Calculated properties

## second transition state in the aqueous cleavage of the Hf-O bond of HfF3-OSi(OH)3 (a cluster model of a silicate of Hf) by H2O2 (keeping its O-O bond), 3 further explicit waters, etchant at 1 mol/L, a path on which the metal first binds the new group; at this point: 2 H transfers
B3LYP-D4/C-PCM results
imaginary frequency magnitude: 302 cm^-1

## TS(Ir(CH2CHCH2)(CO)3 + HI → IrH(CH2CHCH2)I(CO)3, gas-phase oxidative addition), singlet path
ωB97X-D3(BJ) results
imaginary frequency magnitude: 69 cm^-1
Σq_Hirshfeld (atoms of reactant 1): 0.03 e

## transition state of the gas-phase reaction MoH2Cp2 + cyclo[NHSiH2NHSiH2] → MoH(cyclo[NSiH2NHSiH2])Cp2 + H2, singlet path; second reactant: a molecular model of a silazane ring of two Si; surface modeled: silicon nitride
ωB97X-D3(BJ) results
imaginary frequency magnitude: 1148 cm^-1
r_Mo–H (extra reactant–reactant bond): 1.90 Å
Mo-H Mayer bond order (extra bond between the reactants): 0.27
Σq_Hirshfeld (atoms of reactant 1): 0.17 e

## activated complex in the gas-phase protolytic reaction between W(CH3O)Cl5 and CH3OH that yields W(CH3O)2Cl4 and HCl, singlet path
ωB97X-V results
imaginary frequency magnitude: 170 cm^-1
Σq_Hirshfeld (atoms of reactant 1): -0.10 e

## the transition state of the gas-phase protolysis AlH(CH3)2 + (CH3)2NNH2 → Al(CH3N(CH3)NH)(CH3)2 + H2, singlet path
ωB97X-D3(BJ) results
imaginary frequency magnitude: 1264 cm^-1
r_Al–H (extra reactant–reactant bond): 1.80 Å
Al-H Mayer bond order (extra bond between the reactants): 0.23
Σq_Hirshfeld (atoms of reactant 1): -0.01 e

## activated complex in the gas-phase protolytic reaction between Ga(CH3O)(CH3)2 and CH3OH that yields Ga(CH3O)2(CH3) and CH4, singlet path
ωB97X-D3(BJ) results
imaginary frequency magnitude: 1389 cm^-1
r_Ga–H (extra reactant–reactant bond): 1.86 Å
Ga-H Mayer bond order (extra bond between the reactants): 0.13
Σq_Hirshfeld (atoms of reactant 1): 0.05 e

## transition state of the gas-phase protolysis Ir(cod)Cp + HCOOH → Ir(HCOO)(cod) + CpH, singlet path; cod: 1,5-cyclooctadiene
ωB97X-D3(BJ) results
imaginary frequency magnitude: 1578 cm^-1
Σq_Hirshfeld (atoms of reactant 1): 0.06 e

## transition state of the gas-phase abstraction CuCl + GeH3 → Cu + GeH3Cl, doublet path
ωB97X-D3(BJ) results
imaginary frequency magnitude: 226 cm^-1
r_Cu–Ge (extra reactant–reactant bond): 2.52 Å
Cu-Ge Mayer bond order (extra bond between the reactants): 0.53
Σq_Hirshfeld (atoms of reactant 1): -0.06 e
net spin population on the first reactant fragment: 0.76